Calculated properties

CuInP2S6-type CuGaP2S6 monolayer, relaxed from a polar start, dipole up; HSE06 on r2SCAN+rVV10 geometries (remark: not checked against measurements; another form is lower than the polar one); out-of-plane 2D polarization (positive upward) 4.24 pC/m; electrostatic potential step (vacuum above minus below) 0.479 V